| Crystal | Case | Theory | Remark | Ru–C distance in the transition state, breaking bond [angstrom] | TS imaginary mode frequency with a frozen slab (absolute value) [cm⁻¹] | net charge on the adsorbate at the saddle point (Bader partitioning) [e] | ZPE correction to the forward barrier [eV] |
|---|---|---|---|---|---|---|---|
| reaction Ru(acac)2(CO)2* → Ru(acac)2(CO)* + CO* on Ru(10-15) precovered with 4.1 CH3 per nm² | 1.69 nm² cell, acac: acetylacetonate | rev-vdW-DF2 | - | 2.52 | 36 | -0.92 | 0.03 |
| reaction Ru(chd)(CO)3* → Ru(chd)(CO)2* + CO* on Al/Ru-terminated RuAl(110) | chd: 1,3-cyclohexadiene | rev-vdW-DF2 | the barrier may be too low, as DFT didn't follow the whole path | 2.83 | 70 | -2.09 | -0.02 |